Computed values

Formula & Symmetry & Case & Theory & Remark & Defect formation energy [eV] \\
\hline
La$_{2}$AsTe & P4/mmm & neutral tellurium self-interstitial, 32-atom simulation cell, with respect to the elemental phases & DFT (r2SCAN) & - & 1.04 \\
Li2InAlSe4 & I-42m & neutral Cu interstitial, 40-atom cell, from the pure elements & hybrid DFT (HSE06) & doubtful: it includes the strain energy of another functional's geometry & 1.67 \\
MgHgZn$_{4}$S$_{6}$ & P3m1 & neutral vacancy on the zinc sublattice (site 3 of 4), 36-atom simulation cell, with respect to the elemental phases & DFT (r2SCAN) & - & 4.55 \\
RuNiCuAl$_{3}$ & P3m1 & neutral nickel on the ruthenium site, 36-atom simulation cell, with respect to the elemental phases & PET-OMat-S (machine-learned potential) & - & -0.08 \\
Zn$_{7}$S$_{2}$Te$_{5}$ & R3m & neutral vacancy on the sulfur sublattice (site 2 of 2), 42-atom simulation cell, with respect to the elemental phases & DFT-PBEsol & doubtful: it relaxed to a cell whose proportions differ from the given one's by over 8% & 3.32 \\
In$_{4}$P$_{2}$AsSb & Cm & neutral copper at an interstitial site, 32-atom simulation cell, with respect to the elemental phases & DFT-PBEsol & doubtful & 1.34 \\
AcCN$_{2}$F & P2$_{1}$/m & neutral vacancy on the fluorine sublattice, 40-atom simulation cell, with respect to the elemental phases & DFT-PBEsol & - & 6.15 \\
ordered AlAs$_{0.25}$Sb$_{0.75}$ & I$\bar{4}$2m & neutral vacancy on the arsenic sublattice, 32-atom simulation cell, with respect to the elemental phases & PET-OMat-S+D3(BJ) (machine-learned potential) & - & 3.58 \\
RaGa$_{2}$SiSe$_{6}$ & P1 & neutral vacancy on the selenium sublattice (site 5 of 6), 30-atom simulation cell, with respect to the elemental phases & DFT-PBEsol & - & 1.80 \\
Ti$_{4}$PdS$_{8}$ & I$\bar{4}$m2 & neutral palladium on the titanium site, 26-atom simulation cell, with respect to the elemental phases & DFT (r2SCAN) & - & 3.79 \\
Pt$_{7}$Ag$_{5}$ & P2/m & neutral vacancy on the platinum sublattice (next to 7 Ag and 5 Pt), platinum-rich, 24 atoms/cell & hybrid DFT (HSE06) & doubtful: it includes the strain energy of another functional's geometry & 0.89 \\
Rb2CrH5 & P4/mmm & neutral Rb vacancy, 32-atom cell, from the pure elements & WC & not the ground state; doubtful: it includes the strain energy of another functional's geometry & 3.07 \\